First-principles data

Formula	Space group	Case	Functional	Remark	Computed band gap [eV]
C11b MoSi2	-	at 8 GPa	DFT (PBEsol)	-	0.0
GeSi5C6	P3m1	on the lattice of SnSi5C6	DFT (PBEsol)	-	1.7
TiSSe	-	2D form, -2.4% biaxial strain in its plane	GFN1-xTB (tight binding)	doubtful: so small a gap may close between the k-points	0.1
ordered Sn0.5GeSi1.5N4	C2	-	HSE06@PBE	-	3.8